Calculated properties

Within PBEsol, a neutral Ag-on-W antisite (site 2 of 2) in W3Ag in P2/m (24-atom cell, Ag-rich) (remark: doubtful: it includes the strain energy of another functional's geometry) is found to have a defect formation enthalpy ΔH_f of 1.5 eV. A neutral Nb vacancy in TaNbC2 in R-3m (28-atom cell, from the pure elements) was studied in PBEsol (remark: doubtful: it includes the strain energy of another functional's geometry), where its defect formation enthalpy ΔH_f equals 4.5 eV. A neutral In monovacancy in Cu3InO2 in R-3m, No. 166 (24-atom host supercell, chemical potentials taken from the elemental phases) was studied in PBE+rVV10L (remark: doubtful: it includes the strain energy of another functional's geometry), where its defect formation enthalpy ΔH_f equals 0.4 eV. Within MACE-MPA-0+D3(BJ) (machine-learned potential), neutral Se on the Mo site (next to 6 S) in MoS3SeW in P3m1, No. 156 (36-atom host supercell, chemical potentials taken from the elemental phases) is found to have a defect formation enthalpy ΔH_f of 5.1 eV. A neutral Hf self-interstitial in CHfNZr in R3m, No. 160 (28-atom host supercell, chemical potentials taken from the elemental phases) was studied in MACE-MPA-0 (machine-learned potential), where its defect formation enthalpy ΔH_f equals 10.2 eV. Neutral As on the Cu site in AsCuSiZr in P4/nmm, No. 129 (32-atom host supercell, chemical potentials taken from the elemental phases) was studied in PET-OMat-S (machine-learned potential), where its defect formation enthalpy ΔH_f equals 2.1 eV. Within WC, a neutral Sc-on-Y antisite (site 2 of 2) in YScAlN3 in P1 (24-atom cell, from the pure elements) (remark: doubtful: it includes the strain energy of another functional's geometry) is found to have a defect formation enthalpy ΔH_f of -0.6 eV. A neutral Ni vacancy in L10 NiFe in P4/mmm (32-atom cell, Fe-rich) was studied in PBEsol, where its defect formation enthalpy ΔH_f equals 2.3 eV. A neutral Cd monovacancy in CdO4Zn3 in P3m1, No. 156 (32-atom host supercell, chemical potentials taken from the elemental phases) was studied in PBE, where its defect formation enthalpy ΔH_f equals 4.2 eV. Neutral As on the Al site (site 2 of 2) in Al2As5B2Ga in Imm2, No. 44 (50-atom host supercell, chemical potentials taken from the elemental phases) was studied in MACE-MPA-0 (machine-learned potential), where its defect formation enthalpy ΔH_f equals 1.6 eV. Within LDA, neutral Sn on the P site in BrInPSn in R3m, No. 160 (28-atom host supercell, chemical potentials taken from the elemental phases) (remark: doubtful: it includes the strain energy of another functional's geometry) is found to have a defect formation enthalpy ΔH_f of 0.5 eV. Within r2SCAN, a neutral Ti vacancy in TiSi2C3 in I-4m2 (54-atom cell, from the pure elements) (remark: doubtful) is found to have a defect formation enthalpy ΔH_f of 7.3 eV. Within PBE, neutral Pb on the Si site in C2PbSi in R3m, No. 160 (28-atom supercell, -1% in-plane biaxial strain, (0001)-oriented in the ordered crystal's frame, pure-element reservoirs) (remark: doubtful) is found to have a defect formation enthalpy ΔH_f of 2.7 eV. A neutral Ti vacancy (6-fold site) in BaSrTi2O6 in P4mm (40-atom cell, from the pure elements) was studied in PBE, where its defect formation enthalpy ΔH_f equals 14.2 eV. A neutral As monovacancy in As2BaOTi2 in P4/mmm, No. 123 (24-atom host supercell, chemical potentials taken from the elemental phases) was studied in PET-OMat-S (machine-learned potential), where its defect formation enthalpy ΔH_f equals 2.5 eV. A neutral Si monovacancy (site 1 of 6) in GeSi3Sn in R3m, No. 160 (30-atom host supercell, chemical potentials taken from the elemental phases) was studied in r2SCAN (remark: doubtful: it includes the strain energy of another functional's geometry), where its defect formation enthalpy ΔH_f equals 3.1 eV. Within PBE+D3(BJ), neutral Cu on the Se site (site 1 of 3) in CuGeLa3Se7 in P63, No. 173 (24-atom host supercell, chemical potentials taken from the elemental phases) (remark: doubtful: it includes the strain energy of another functional's geometry) is found to have a defect formation enthalpy ΔH_f of 3.3 eV. Within PBE+D3(BJ), a neutral O monovacancy (site 6 of 6) in GeO6SiSn in P1, No. 1 (27-atom host supercell, chemical potentials taken from the elemental phases) (remark: doubtful: it includes the strain energy of another functional's geometry) is found to have a defect formation enthalpy ΔH_f of 3.6 eV. Within r2SCAN, a neutral Ga monovacancy in gallium antimonide-I (32-atom supercell, Sb-rich conditions) (remark: doubtful) is found to have a defect formation enthalpy ΔH_f of 1.5 eV. Neutral F at an interstitial site in Hf2S2SeTe in Pm, No. 6 (24-atom host supercell, chemical potentials taken from the elemental phases) was studied in rev-vdW-DF2, where its defect formation enthalpy ΔH_f equals -2.4 eV. Within PBE, a neutral H interstitial in InGa3Al2N6 in P3m1 (36-atom cell, from the pure elements) is found to have a defect formation enthalpy ΔH_f of 1.5 eV. A neutral Sb monovacancy (next to 2 Se and 4 Te) in Sb4Se3Te3 in P-1, No. 2 (30-atom host supercell, chemical potentials taken from the elemental phases) was studied in r2SCAN+D3(BJ) (remark: doubtful), where its defect formation enthalpy ΔH_f equals 1.5 eV. A neutral Sr monovacancy in IrO3Sr in Cmcm, No. 63 (30-atom host supercell, chemical potentials taken from the elemental phases) was studied in PBE, where its defect formation enthalpy ΔH_f equals 5.1 eV. A neutral N monovacancy (next to 3 Al and 1 In) in AlInN2 in P3m1, No. 156 (36-atom host supercell, chemical potentials taken from the elemental phases) was studied in PBEsol, where its defect formation enthalpy ΔH_f equals 3.9 eV. A neutral W monovacancy in NbP3TaW in P3m1, No. 156 (24-atom host supercell, chemical potentials taken from the elemental phases) was studied in PBE, where its defect formation enthalpy ΔH_f equals 2.6 eV. A neutral Sb monovacancy (next to 3 B and 1 Ga) in BGaSb2 in R3m, No. 160 (28-atom host supercell, chemical potentials taken from the elemental phases) was studied in PBEsol, where its defect formation enthalpy ΔH_f equals 0.6 eV. A neutral Cs vacancy in Cs2NiO2 in I4/mmm (25-atom cell, from the pure elements) was studied in LDA (remark: doubtful: it includes the strain energy of another functional's geometry), where its defect formation enthalpy ΔH_f equals 3.3 eV. A neutral Ge monovacancy (site 1 of 5) in Ge5Si6Sn in P3m1, No. 156 (36-atom host supercell, chemical potentials taken from the elemental phases) was studied in LDA (remark: doubtful: it includes the strain energy of another functional's geometry), where its defect formation enthalpy ΔH_f equals 2.8 eV. A neutral Sn monovacancy in Ge6SiSn in P3m1, No. 156 (32-atom host supercell, chemical potentials taken from the elemental phases) was studied in PET-MAD-S 1.6 (machine-learned potential), where its defect formation enthalpy ΔH_f equals 2.3 eV. Neutral C on the Si site (next to 1 C) in C2Si3 in R-3m, No. 166 (40-atom supercell, Si-rich conditions) was studied in PBE, where its defect formation enthalpy ΔH_f equals -0.5 eV. Within WC, a neutral Pb monovacancy (site 2 of 3) in Pb6Se7Sn in I4/mmm, No. 139 (28-atom host supercell, chemical potentials taken from the elemental phases) (remark: doubtful: it includes the strain energy of another functional's geometry) is found to have a defect formation enthalpy ΔH_f of 2.9 eV. Within MACE-MPA-0+D3(BJ) (machine-learned potential), a neutral O monovacancy (site 2 of 2) in tin dioxide (SnO2) in Cmmm, No. 65 (-2.4% biaxial (110) strain, 24-atom supercell, O-rich conditions) is found to have a defect formation enthalpy ΔH_f of 4.8 eV.